Q: What does PBEsol give for CoNiB2 (Pmc21)?
A: The bulk modulus is 305 GPa.